formula, system, method, remark, result
S substituting for Al at the Σ3 (111)[1-10] symmetric tilt grain boundary in CsCl-type NiAl, 3.52 solute atoms per nm², PBEsol + Landauer transport, the same calculation in r2SCAN missed its lab check on pure metals' clean boundaries; may not be converged, additional specific resistance due to the solute 0.438 fΩ m²; specific resistance 1.12 fΩ m²; average probability of electron reflection 54.8 %; Landauer conductance per unit cross-sectional area 0.4904 ×10¹⁵ S/m²
C at the Σ9 (221)[1-10] symmetric tilt grain boundary in bcc Mo, "interstitial, 3.36 solute atoms per nm²", PBEsol + Landauer transport, the same calculation in r2SCAN missed its lab check on pure metals' clean boundaries; may not be converged, additional specific resistance due to the solute 0.078 fΩ m²; specific resistance 0.924 fΩ m²; average probability of electron reflection 53.4 %; Landauer conductance per unit cross-sectional area 0.5772 ×10¹⁵ S/m²
Ru segregated at the fcc Rh Σ5 (310)[001] symmetric tilt GB, "taking the place of rhodium atoms, 1.09 solute atoms per square nanometre", LAK + Landauer transport, the same calculation in r2SCAN missed its lab check on pure metals' clean boundaries; may not be converged, additional specific resistance due to the solute 0.012 fΩ m²; specific resistance 0.515 fΩ m²; average probability of electron reflection 55.0 %; Landauer conductance per unit cross-sectional area 1.070 ×10¹⁵ S/m²
intergranular W in hcp Ru (Σ7 (0001) twist boundary), "taking the place of ruthenium atoms, 2.26 solute atoms per square nanometre", PBEsol + Landauer transport, the same calculation in r2SCAN missed its lab check on pure metals' clean boundaries; may not be converged, additional specific resistance due to the solute 0.056 fΩ m²; specific resistance 0.681 fΩ m²; average probability of electron reflection 53.3 %; Landauer conductance per unit cross-sectional area 0.7826 ×10¹⁵ S/m²
Co_Si substitutional defect at the (110) twin boundary of MnP-type NiSi, 1.47 at/nm² of solute, r²SCAN + Landauer transport, this method missed its lab check on pure metals' clean boundaries; the functionals differ widely on the added resistance; what a magnetic solute adds depends strongly on the functional; may not be converged, additional specific resistance due to the solute 0.13 fΩ m²; specific resistance 1.30 fΩ m²; average probability of electron reflection 44.0 %; Landauer conductance per unit cross-sectional area 0.3392 ×10¹⁵ S/m²
C solutes at the symmetric Σ11 (113)[1-10] tilt boundary in fcc Cu, "interstitial segregant, 4.72 atoms/nm² of boundary", LAK + Landauer transport, the same calculation in r2SCAN missed its lab check on pure metals' clean boundaries, additional specific resistance due to the solute 0.485 fΩ m²; specific resistance 0.552 fΩ m²; average probability of electron reflection 38.4 %; Landauer conductance per unit cross-sectional area 0.6962 ×10¹⁵ S/m²
interstitial F at the (211) twin boundary in θ-CuAl2, 2.71 solute atoms per nm², LAK + Landauer transport, the same calculation in r2SCAN missed its lab check on pure metals' clean boundaries; may include another fault beside the boundary; may not be converged, additional specific resistance due to the solute 0.091 fΩ m²; specific resistance 1.04 fΩ m²; average probability of electron reflection 49.2 %; Landauer conductance per unit cross-sectional area 0.4736 ×10¹⁵ S/m²
Ta substituting for Ti at the (011) twin boundary in C54 TiSi2, "3.53 solutes/nm², a < b < c setting", LAK + Landauer transport, the same calculation in r2SCAN missed its lab check on pure metals' clean boundaries; the solute hardly binds there; the solute's site lies off the boundary plane; may not be converged, additional specific resistance due to the solute 0.263 fΩ m²; specific resistance 1.08 fΩ m²; average probability of electron reflection 39.9 %; Landauer conductance per unit cross-sectional area 0.3701 ×10¹⁵ S/m²
Ti_Al at the Σ5(310)[001] STGB in RuAl (CsCl structure), 1.18 at/nm² of solute, LAK + Landauer transport, the same calculation in r2SCAN missed its lab check on pure metals' clean boundaries; the solute hardly binds there; the solute's site lies off the boundary plane; may not be converged, additional specific resistance due to the solute 0.020 fΩ m²; specific resistance 2.59 fΩ m²; average probability of electron reflection 77.1 %; Landauer conductance per unit cross-sectional area 0.2975 ×10¹⁵ S/m²
N at the asymmetric 35.4° grain boundary (1 -4 1)/(-11 -4 5) (Σ27) in L12 Al3Sc, "lowest configuration found in the search, areal density 1.88 solute atoms/nm²", LAK + Landauer transport, the same calculation in r2SCAN missed its lab check on pure metals' clean boundaries; the solute changed the boundary's structure; a lower structure may exist, additional specific resistance due to the solute 0.126 fΩ m²; specific resistance 1.91 fΩ m²; mean electron reflectivity seen from the (1 -4 1) grain 52.6 %; mean electron reflectivity seen from the (-11 -4 5) grain 51.5 %; Landauer conductance per unit cross-sectional area 0.2729 ×10¹⁵ S/m²
Mn solute at the fcc Ir Σ7 (321)[-111] STGB, "taking the place of iridium atoms, 1.21 solute atoms per square nanometre", r²SCAN + Landauer transport, this method missed its lab check on pure metals' clean boundaries; what a magnetic solute adds depends strongly on the functional; may not be converged, additional specific resistance due to the solute 0.048 fΩ m²; specific resistance 0.803 fΩ m²; average probability of electron reflection 61.7 %; Landauer conductance per unit cross-sectional area 0.7677 ×10¹⁵ S/m²
Si substituting for Mo at the asymmetric 60° grain boundary (-9 3 4)/(-5 -1 20) in C11b MoSi2, "lowest arrangement found, 6.63 antisite atoms per nm²", PBEsol + Landauer transport, "the same calculation in r2SCAN missed its lab check on pure metals' clean boundaries; includes any change in the boundary's own structure; a lower structure may exist; sensitive to the cell, as the crystal has few channels", additional specific resistance due to the solute 6.2 fΩ m²
W substituting for Co at the Σ11 (113)[1-10] symmetric tilt grain boundary in fluorite CoSi2, 2.13 solute atoms per nm², PBEsol + Landauer transport, the same calculation in r2SCAN missed its lab check on pure metals' clean boundaries; may not be converged, additional specific resistance due to the solute -0.14 fΩ m²; specific resistance 1.74 fΩ m²; average probability of electron reflection 58.4 %; Landauer conductance per unit cross-sectional area 0.3367 ×10¹⁵ S/m²